Formula & Space group & System & Functional & Remark & Result \\
\hline
Mo(110) with 1/4 ML of substitutional In in the topmost layer & - & - & RPBE & the added element's arrangement is assumed & workfunction 4.33 eV \\
(101) face of low cristobalite (SiO2) bearing 4.9 F atoms per nm² & - & etch step (*O)3SiF + HCl(g) → (*O)2SiClF + *OH (HCl breaking the Si-O back bond), 1.63 nm² cell & HSE06-D3(BJ)//r2SCAN+rVV10 & - & calculated Eg of the thin slab before reaction, surface states included 8.23 eV; slab HOMO energy vs. vacuum before the reaction step -10.3 eV; slab conduction band minimum (CBM) including surface states, relative to vacuum, before reaction -2.07 eV; calculated electronic gap of the thin slab model at the TS geometry, counting surface states 6.74 eV; calculated thin-slab band gap including surface states with the products adsorbed 7.92 eV \\
the gas-phase dissociative ionization e⁻ + GaMe2(OiPr) → GaMe(OiPr) + CH3⁺ + 2 e⁻ & - & - & PBE0-D3(BJ)//ωB97X-D3(BJ) & not checked against measurements & 0 K thermochemical threshold energy 13.07 eV \\
aqueous conversion of [Cu(C6H5O7)(H2O)]²⁻ (roughly tetrahedral, singlet, ligand bound by 1 alcohol OH and 2 carboxyl O, protonated at coordinated alcohol O) to [Cu(C6H5O7)(H2O)]²⁻ (T-shaped, singlet, ligand bound by 1 alcohol OH and 1 carboxyl O, protonated at coordinated alcohol O) & - & ligand, in any protonation state: citrate & r2SCAN-D4/SMD//B3LYP-D4 with no outer waters & not checked against measurements & ΔG°(25 °C) 3.0 kJ/mol \\
TaCl5 adsorption on Si(100)-2×1 with a single F on each atom of every dimer & - & coverage 0.85 per nm², intact & RPBE-D3//r2SCAN+rVV10 & not checked against measurements & electronic adsorption energy ΔE_ads, exothermic negative -0.35 eV \\
amorphous Si2N2O with 1.7 NH2, 3.4 OH and 3.4 NH per nm² & - & reaction N-H* + PH2(tBu) → N-PH2* + isobutane (PH2(tBu) = (tert-butyl)phosphine), 1.18 nm² cell & optB88-vdW//r2SCAN+rVV10 & not checked against measurements; its edge-sharing tetrahedra may be unusually reactive; one patch of a glass that a learned potential made; the slab has a lower form & ΔE, separated reactants → adsorbed products -0.51 eV; overall energy change of reaction from isolated reactants to isolated products -0.18 eV; reaction energy including product desorption, relative to the separated reactants, with the surface annealed -0.31 eV; energy required to desorb the gaseous product 0.33 eV \\
amorphous ternary oxide containing indium and zinc in a mole ratio of 1 to 3 & - & H atom (neighbours Zn at 1.61 Å (which has 3 O), Zn at 1.86 Å (4 O); nearest O at 2.61 and 2.65 Å) at interstitial H (charge -1; as H on metal; nearest metals Zn at 1.6 Å, Zn at 1.9 Å, In at 2.9 Å, Zn at 3.0 Å and Zn at 3.0 Å) & HSE06 on r2SCAN geometries & such values missed their lab check, which had only other elements; a learned potential made the glass; usually not the lowest form at this charge & ²H quadrupole coupling constant C_Q 0.066 MHz; η (EFG) 0.19 \\
Al2O3 & - & recoil event initiated on the oxygen sublattice, corundum structure, bonded to 4 Al, 190-atom cell at 0 K, kicked along [0.96 -1 0.04 0.74], 29° from pointing at a bonded neighbour, on a line that passes 0.8 Å from the O atom 2.6 Å ahead, one trajectory after a recoil of 46.9 eV & r2SCAN molecular dynamics & - & potential energy relative to the perfect crystal at 2.84 fs 7.28 eV; potential energy relative to the perfect crystal at 3.81 fs 13.62 eV; potential energy relative to the perfect crystal at 5.93 fs 18.19 eV; potential energy relative to the perfect crystal at 8.52 fs 14.87 eV; potential energy relative to the perfect crystal at 12.81 fs 18.99 eV; potential energy relative to the perfect crystal at 19.08 fs 25.61 eV \\
Ir(EtCp)(cod) adsorbed on Si-terminated IrSi(011) (axes b < a < c) & - & cod: 1,5-cyclooctadiene & rev-vdW-DF2 & - & shortest Ir–Si bond length between adsorbate and surface 2.83 Å; longest carbon-carbon bond length in the adsorbate 1.53 Å; longest intra-adsorbate Ir-C bond length 2.31 Å \\
F atom loss from gaseous TaF2Cl3 to form TaFCl3 & - & - & CCSD(T)//ωB97X-D3(BJ) & not checked against measurements & bond dissociation energy D_0 5.60 eV \\
dissociation of adsorbed SiClN(CH3)2 into adsorbed SiN(CH3)2 and Cl on Mo/Si-terminated tetragonal MoSi2(110) & - & - & r2SCAN+rVV10//rev-vdW-DF2 & not checked against measurements & energy change of the surface reaction, each species adsorbed on its own 0.07 eV \\
AlSb & No. 216 & shear displacement of 1/6[11-2] across the (111) slip plane, in the glide set, under 3% compressive strain along the plane's normal, counting the work against that constant stress & PBEsol on r2SCAN geometries & not checked against measurements & unstable SFE with out-of-plane relaxation only 1203 mJ/m²; generalised stacking fault energy at complete slip, with relaxation restricted to the normal direction 33.5 mJ/m² \\
silicon substituting for nickel at the Σ9 (221)[1-10] symmetric tilt grain boundary in CsCl-type NiAl & - & substituting on the most open Ni site, one solute atom per 0.74 nm² & r2SCAN meta-GGA & not checked against measurements & impurity segregation energy with respect to a substitutional lattice site in bulk NiAl (negative if bound) -0.99 eV \\
clean Ru(0001) & - & reaction RuO4 → RuO3* + O* at a full inhibitor layer of aniline (bound by aniline → C6H6N* + ½ H2; 1.9 per nm²), 1.57 nm² cell & optB88-vdW//r2SCAN+rVV10 & not checked against measurements & ΔE, separated reactants → adsorbed products -5.32 eV \\
(0001) face of hexagonal-phase La2O3 after hydroxylation, with OH at an areal density of 10.0 nm⁻² & - & Hf atom (in C4H12HfN2; bonded to 2 N, and to 3 O of the surface) of the adsorbed product of the step O-H* + O-Hf(NMe2)3* → (O)2Hf(NMe2)2* + HNMe2 (earlier: Hf(NMe2)4 binds at O-H and loses NMe2 as HNMe2), coverage 0.83 per nm² & r2SCAN on r2SCAN+rVV10 geometries & one of several forms of this termination; the surface is metastable, as it has a lower form; the product may have lower forms; a little less sure, as it converged slowly & Bader charge of Hf with the core hole (hole charge included) 2.53 e; Bader electrons gained by the adsorbate upon core-hole creation (overestimates the charge transfer) 0.49 \\
isolated neutral Li–Zr atom pair & - & lowest electronic state found, the interaction energy over the bare nuclei's repulsion & scalar-relativistic r2SCAN & not checked against measurements; r2SCAN's free Zr atom has a configuration that isn't the lowest in CCSD(T) & φ(r = 2 Å) 0.000443; φ(r = 2.2 Å) -0.000169; φ(r = 2.4 Å) -0.000694 \\
isolated neutral He–Na atom pair & - & lowest electronic state found, head-on collision, by centre-of-mass energy & scalar-relativistic ωB97M-V & not checked against measurements & distance of closest approach at 1 eV 1.590 Å; distance of closest approach at 3 eV 1.293 Å; distance of closest approach at 10 eV 1.008 Å; distance of closest approach at 30 eV 0.754 Å; distance of closest approach at 100 eV 0.4535 Å; distance of closest approach at 300 eV 0.2724 Å \\
intermediate state in Si-O bond cleavage by F⁻(aq) in SiO2 modeled as the cluster Si(OH)3-OSiH3 & - & 4 further explicit waters, etchant at 1 mol/L, associative path; at this point: adduct & B3LYP-D4/C-PCM & - & Si–O distance to the leaving group 1.754 Å; new Si–F bond length 1.742 Å; bond angle between the newly attached and departing groups 179 degrees \\
gas-phase EI fragmentation pathway IrH(CO)3 + e⁻ → [IrH(CO)2]⁺ + CO + 2e⁻ & - & - & CCSD(T)//ωB97X-D3(BJ) & not checked against measurements & 0 K thermochemical threshold energy 10.07 eV \\
tetragonal SrTiO3 & No. 140 & aluminum incorporated on the titanium sublattice (Al_Ti), charge +1, spin 1, about C1 symmetry, nucleus: O with 2 Ti at 1.90 to 2.04 Å and 2 Sr at 2.67 to 2.72 Å, 2.72 Å from the atom with the most spin, mean of 2 alike & HSE06 hybrid DFT & some of the distortion may be the host's own & ¹⁷O principal hyperfine coupling constant (smallest in magnitude) 0.61 MHz; ¹⁷O HFC principal value Aii (second largest in magnitude) 0.71 MHz; oxygen-17 hyperfine interaction tensor eigenvalue farthest from zero -13.3 MHz; core contribution to the ¹⁷O Fermi contact term 3.98 MHz \\
(100)-oriented Si0.5Ge0.5 in the 2×1 dimer reconstruction with one chemisorbed H at every dimer atom & - & surface Si atom (bonded to 3 Ge, and to O of the adsorbate; 1.2 Å below the adsorbate-free surface's top heavy atom) beside reacted O3 (split into O (on Si) and O2 (on Ge and Si)), coverage 0.82 per nm² & PBEsol ΔSCF on r2SCAN+rVV10 geometries & one random arrangement of the alloy; other products may be lower & Si 2p3/2 core ionization energy (relative to the vacuum level of the surface with no adsorbate, calibrated using one experimental peak) 104.85 eV; EB(Si 2p3/2) − EB(substrate Si 2p3/2) 0.77 eV \\
aqueous cleavage of the Si-O bond of Si(CH3)3-OSiH3 (a cluster model of a low-k organosilicate) by NH2OH (by its O) & - & 3 further explicit waters, etchant at 1 mol/L, associative path & PBE0-D3(BJ)/SMD//B3LYP-D4 & this method missed its lab check; the change with temperature is unreliable & log10(k_Eyring/s⁻¹) per bond at 80 °C with 1 mol/L etchant -5.3 \\
reaction cyclo[CH(SiH3)CHCHCHCH]* → (Cp)* + SiH3* on Sc/Si-terminated ScSi(010) (axes c < a < b) & - & - & harmonic transition-state theory on r2SCAN+rVV10//rev-vdW-DF2 & the same calculation in rev-vdW-DF2 missed its lab check on barriers & 300 °C reverse rate constant per site at unit coverages, log10(k/s⁻¹) 1.2; log10 of the reactive sticking coefficient at 300 °C 0.0 \\
IrSb & P63/mmc & r2SCAN structure & r2SCAN + Boltzmann transport with a constant relaxation time & this method missed its lab check on Hall coefficients for a constant mean free path; the lattice has imaginary phonons at 295 K in one or more functionals; a component's sign depends on the scattering that is assumed & ordinary low-field Hall coefficient RH for B ∥ a at 295 K (negative for electrons) 0.422 ×10⁻¹⁰ m³/C; initial slope dρ_H/dB of the ordinary Hall resistivity at 295 K for B ∥ c (negative if electron-like) 1.83 ×10⁻¹⁰ m³/C; ordinary ⟨RH⟩ (295 K, B → 0, orientation average) 0.891 ×10⁻¹⁰ m³/C \\